When Ca2Au3Zn4Al (space group P-4m2) is calculated with r2SCAN, the spectral position of the reflectivity minimum is 700 nm and the dip reflectance is 71 %.
We ran HSE06 on K2EuSiSe5 (space group P21/c) and found that its calculated energy band gap is 1.94 eV. In experiments on it, the band gap is 2.0 eV (monoclinic).
When La6GeSi2Br3 (space group C2/m, #12) is calculated with r²SCAN+rVV10, the reflectance at 450 nm is 35 %, the reflectance at 550 nm is 29 %, the reflectance at 633 nm is 29 % and the reflectance at 650 nm is 28 %.
We ran r²SCAN+rVV10 on Cs3PSe4 (space group Pnma, #62) and found that its bulk-to-shear modulus ratio is 2.78, its longitudinal sound velocity is 2.42 km s⁻¹, its transverse elastic wave velocity vt is 1.19 km s⁻¹, its average sound speed v_avg is 1.34 km s⁻¹, its Debye temperature TD is 120 K and its minimum lattice contribution to the thermal conductivity is 0.24 W/m·K.
When indium selenide iodide (space group P3m1, #156) is calculated with HSE06, the calculated energy band gap is 2.14 eV.
When Zr5Fe4Au (space group P4/mmm) is calculated with r2SCAN, the resistivity × MFP, worst axis is 51.1 ×10⁻¹⁶ Ω m².
We ran r2SCAN on TiMnCo2Ir2In2 (space group P-4m2, #115) and found that its μ_0M_s is 0.54 T and its spin polarization at the Fermi level is 10 %.
We ran r2SCAN on La3RuIn3Ge2 (space group P-62m, #189) and found that its bulk modulus B0 is 74 GPa.
When La3Ti2N6 (space group I4/mmm) is calculated with r2SCAN, the bare intraband plasma frequency ħω_p is 2.31 eV, the minimum Drude plasma frequency over polarization directions is 0.15 eV, the position of the lowest plasmon resonance is 0.82 eV, the interband absorption onset energy is 0.91 eV, the transparency window width above the plasmon energy is 0.09 eV and the solar absorptance of an opaque sample is 71 %.
We ran r2SCAN on Ca3MoN4 (space group Pnma, #62) and found that its volume is 14.4 A^3/atom.
We ran r2SCAN on wallisite (TlPbCuAs2S5) and found that its volume is 24.2 A^3/atom.
We ran r²SCAN+rVV10 on Ra2GeTe2Se2 (space group P21/m) and found that its ΔHf is -1.41 eV per atom.
When LiPaAsN (space group P4/nmm, #129) is calculated with r²SCAN shifted to the HSE06 gap + spin-orbit coupling, the n∞ is 4.07, the ε_inf is 16.5, the optical constant n at 589 nm is 4.09, the birefringence Δn at long wavelengths is 0.620, the birefringence at 589 nm is 0.391 and the energy at which direct absorption first reaches 1 per micrometre is 0.48 eV.
When MgNiAs (space group Pnma, #62) is calculated with r2SCAN, the minimum Ni–As interatomic distance is 2.38 Å and the minimum Mg–As interatomic distance is 2.75 Å.
We ran r2SCAN on Sr2Pd6Bi (space group C2/m) and found that its C11 is 113 GPa, its C12 is 61.3 GPa, its C13 is 80.3 GPa, its C22 is 129 GPa, its C23 is 87.5 GPa and its C33 is 117 GPa.
When C6H10Cl4CuN8 (space group P21/c, #14) is calculated with HSE06, the largest sphere-integrated Cu moment magnitude is 0.69 μ_B.